Computed values

With HSE06, we obtain for MoCa3O6 (C2/m) a V/N of 13.1 Å³/atom.

Calculations on Zn4Cu2Rh (I4/mmm) with PET-OMat-S (machine-learned potential) yield a lowest optical-branch frequency at the BZ center (negative for an imaginary mode) of 54.23 cm^-1.

With HSE06, we obtain for Na3H2F (I4/mmm) a calculated lowest direct band-gap energy E_dir of 6.108 eV.

With HSE06, we obtain for Al3ZnSc3Ge2 (P-62m) a near-Fermi-level density of states (DOS, window half-width ≈ 0.2 eV) of 0.345 states/eV per atom.

When TaLaN2O (perovskite) is measured, the optical gap is 2.0 eV (powder, from absorption onset wavelength, diffuse reflectance). Calculations on TaLaN2O (Fmm2) with TASK yield a calculated band-gap energy of 1.57 eV.

With MVS, we obtain for AgTiF6 (P-1) (+1.5% (001) biaxial strain) a maximum atom-resolved spin moment of 0.672 Bohr magnetons.

Calculations on Mo6B3C (Amm2) (-1% (001) biaxial strain) with SevenNet-0 (machine-learned potential) yield a ΔE vs. the undeformed cell of 2.663 meV per atom and a mean in-plane stress σ∥ (positive = tensile) of -3.756 GPa.

With HSE12s, we obtain for Zn2Mg3Te5 (I-4m2) (uniaxial strain ∥ [001]: +1.5%) a calculated lowest direct band-gap energy E_dir of 2.649 eV.

With GFN1-xTB (tight binding), we obtain for Al2PAs (P3m1) a lowest optical-branch frequency at the BZ center (negative for an imaginary mode) of 67.33 cm^-1.

Calculations on Mg2HgZn5Se8 (P3m1) with r²SCAN yield an effective mass of electrons of 0.14 m0.

Calculations on SnRu (P6_3/mmc) with r²SCAN yield a V/N of 19.6 Å³/atom.

Calculations on GeP2 (Pa-3) with GGA-PBEsol yield a room-temperature resistivity of 14.7 μΩ-cm.